DFT results

Q: What does HSE06@PBE give for theta-Al2O3 (under +3% shear between [010] and [100])?
A: The computed direct band gap is 6.955 eV.
Experimentally, unstrained Al2O3 (α, R-3c) has a band gap of 8.8 eV (300 K).

Task: estimate the DFT-PBE result for Fe4P (#221).
Answer: computed energy gap 0.00 eV

Q: What does DFT (LDA) give for InAlO3 (#221)?
A: The bulk elastic modulus is 203 GPa.

Q: What does vdW-DF-cx give for Li2ZrWO6 (#146) (remark: doubtful)?
A: The electron effective mass m* is 1.18 m0.

Task: estimate the AM05 result for AlB2-type ZrB2 (#191) (-1.2% equibiaxial strain in (0001)).
Answer: mean density of states in a window of roughly ±0.2 eV centred on EF 0.098 states/eV per atom, energy difference ΔE with respect to the unstrained lattice 5.228 meV per atom and mean in-plane stress σ∥ (positive = tensile) -7.118 GPa

Task: estimate the MACE-MPA-0 (machine-learned potential) result for Li3SbO4 (#31).
Answer: bulk elastic modulus 61 GPa

Task: estimate the DFT-PBE result for TiCd2 (#194) (lattice parameters set to TiZn2 values).
Answer: spin polarisation of the electronic states near the Fermi level -23.71 %

Task: estimate the MACE-MPA-0 (machine-learned potential) result for Ba3Fe2O5Se (P4/mmm).
Answer: c44 23.86 GPa, νH 0.314, speed of sound (longitudinal, polycrystalline) 4.733 km s⁻¹, polycrystalline transverse sound velocity 2.463 km s⁻¹ and elastic Debye temperature θD 314.7 K

Task: estimate the DFT-r2SCAN result for Cd6Te5Se (P31m) (+2.4% biaxial strain in the (0001) plane).
Answer: V/N 35.1 Å³ per atom

Q: What does DFT-r2SCAN give for cubic SrRuO3 (remark: doubtful: it includes the strain energy of another functional's geometry)?
A: The heat of formation is -2.05 eV per atom.

Task: estimate the DFT-r2SCAN result for Ta3AlC2 MAX phase ([0001] axis strained uniaxially by -1.5%).
Answer: mean density of states in a window of roughly ±0.4 eV centred on EF 0.186 states/eV per atom, energy difference ΔE with respect to the unstrained lattice 3.387 meV per atom and stress along the uniaxial loading direction (positive for tension) -5.318 GPa

Q: What does DFT-PBE give for ScAlO3 (#8)?
A: The heat of formation is -3.15 eV per atom.